Simulation summary

r2SCAN+rVV10 run on a-SiO2 with 4.1 OH/nm², reaction O-Si(SiCl3)Cl2* + H2O → O-Si(SiCl3)Cl(OH)* + HCl (co-reactant's ligand exchange; following O-H* + Si2Cl6 → O-Si(SiCl3)Cl2* + HCl; the grafted Si is bonded to one O of the surface; SiCl3 = trichlorosilyl), 1.45 nm² cell (remark: one patch of a glass that a learned potential made) finished: Si-O bond length of the newly formed bond in the product = 1.61 Å
r2SCAN+rVV10 run on a-Al2O3 (7.2 OH/nm²), reaction O-H* + SiMe2(NMe2)2 → O-SiMe2(NMe2)* + HNMe2 (SiMe2(NMe2)2 = bis(dimethylamino)dimethylsilane), 1.11 nm² cell (remark: one patch of a glass that a learned potential made; the slab has a lower form) finished: length of the new Si-O bond in the product = 1.65 Å
r2SCAN+rVV10 run on Si(100)-2×1 saturated with coadsorbed OH and H (one pair per dimer, all OH on one side of the row), reaction O-H* + SiH(NMe2)3 → O-SiH(NMe2)2* + HNMe2 (first ligand exchange), 1.18 nm² cell finished: length of the newly formed Si–O bond in the product = 1.63 Å